Mn3TiO8 (P-1) was studied in PBEsol+U, of the electrons alone, at long wavelengths, where its refractive index equals 2.961 and its birefringence equals 0.572. Within HSE06+D3, of the electrons alone, at long wavelengths, SrBi2O4 (R-3m) is found to have a refractive index of 2.075 and a birefringence of 0.206. Within HSE06, on the structure from r²SCAN+rVV10, of the electrons alone, at long wavelengths, La4O4(O2)3 (C2/m) is found to have a refractive index of 2.152 and a birefringence of 0.668. CoNb2O6 (P4_2/mnm) was studied in HSE06, on the structure from r²SCAN+U, of the electrons alone, at long wavelengths, where its refractive index equals 2.345 and its birefringence equals 0.087. Within r²SCAN, of the electrons alone, at long wavelengths, Bi12WMo3Te2O36 (P1) is found to have a refractive index of 2.444 and a birefringence of 0.058. Bi2Sn2O7 (P2_12_12_1) was studied in r²SCANh, of the electrons alone, at long wavelengths, where its refractive index equals 2.161 and its birefringence equals 0.020. Within HSE06, on the structure from r²SCAN, of the electrons alone, at long wavelengths, Gd2W3O12 (Ia-3d) is found to have a refractive index of 1.651 and a birefringence of 0.000. Na2Al4O7 (P-1) was studied in PBEsol, of the electrons alone, at long wavelengths, where its refractive index equals 1.733 and its birefringence equals 0.014. Within r²SCANh, of the electrons alone, at long wavelengths, Zn4TiMo6N12 (P312) is found to have a refractive index of 3.683 and a birefringence of 0.716. Within HSE06, on the structure from r²SCAN+U, of the electrons alone, at long wavelengths, wolframite-type FeVO4 (P2/c) is found to have a refractive index of 2.663 and a birefringence of 0.365. Within r²SCANh, of the electrons alone, at long wavelengths, Na2Zn4W4SiO16F6 (P-1) is found to have a refractive index of 1.883 and a birefringence of 0.276. LuBO3 (P63/m) was studied in PBE0, of the electrons alone, at long wavelengths, where its refractive index equals 1.733 and its birefringence equals 0.001. Within r²SCAN, of the electrons alone, at long wavelengths, CuB3SeS3 (C2/m) is found to have a refractive index of 2.585 and a birefringence of 0.286. Within HSE06, on the structure from r²SCAN, of the electrons alone, at long wavelengths, Ti2Ta3V3O16 (P1) is found to have a refractive index of 2.303 and a birefringence of 0.102. GdB3O6 (P-1) was studied in HSE06, of the electrons alone, at long wavelengths, where its refractive index equals 1.649 and its birefringence equals 0.132. Within PBEsol+U, of the electrons alone, at long wavelengths, RbMnZrF7 (Cmcm) is found to have a refractive index of 1.545 and a birefringence of 0.015. Within r²SCANh, of the electrons alone, at long wavelengths, Lu2Ge3O9 (P2_13) is found to have a refractive index of 1.692 and a birefringence of 0.000. Within r²SCANh, of the electrons alone, at long wavelengths, NaAu3Ga4S8 (P1) is found to have a refractive index of 2.287 and a birefringence of 0.358. columbite-(Mn) (MnNb2O6) was studied in PBEsol+U, of the electrons alone, at long wavelengths, where its refractive index equals 2.371 and its birefringence equals 0.128. Within HSE06, on the structure from r²SCAN+U, of the electrons alone, at long wavelengths, FeB2O4 (I-42d) is found to have a refractive index of 1.737 and a birefringence of 0.020. Within r²SCAN, of the electrons alone, at long wavelengths, ZrMo8O26 (P-1) is found to have a refractive index of 2.245 and a birefringence of 0.339. Within HSE06, of the electrons alone, at long wavelengths, SrTa2N4 (P21) is found to have a refractive index of 2.285 and a birefringence of 0.057. In the lab, HfO2 (phase not stated) shows a refractive index of 1.95 (infrared). Within r²SCAN, of the electrons alone, at long wavelengths, HfO2 (C2/m) is found to have a refractive index of 2.046 and a birefringence of 0.194. Within r²SCAN, of the electrons alone, at long wavelengths, LaWB4 (Pbam) is found to have a refractive index of 5.240 and a birefringence of 0.440. LuY(BO3)2 (P-1) was studied in r²SCAN0, of the electrons alone, at long wavelengths, where its refractive index equals 1.725 and its birefringence equals 0.070. CaCd2(O2)3 (Pbca) was studied in r²SCAN0, of the electrons alone, at long wavelengths, where its refractive index equals 1.777 and its birefringence equals 0.006. Within HSE06, of the electrons alone, at long wavelengths, KN3H (P1) is found to have a refractive index of 1.454 and a birefringence of 0.262. Sr4CrV3O12 (Cmmm) was studied in PBEsol+U, on the structure from r²SCAN+U, of the electrons alone, at long wavelengths, where its refractive index equals 3.167 and its birefringence equals 0.708. Within r²SCANh, of the electrons alone, at long wavelengths, Cd3Ga2Ti3O12 (P1) is found to have a refractive index of 2.264 and a birefringence of 0.091. LiAgTiO3 (C2/m) was studied in HSE06, of the electrons alone, at long wavelengths, where its refractive index equals 2.292 and its birefringence equals 0.170. Within HSE06, on the structure from r²SCAN, of the electrons alone, at long wavelengths, CuMo2O7 (C2) is found to have a refractive index of 2.190 and a birefringence of 0.252. Within HSE06, on the structure from r²SCAN+U, of the electrons alone, at long wavelengths, TaMoO4 (I4_1md) is found to have a refractive index of 2.378 and a birefringence of 0.114.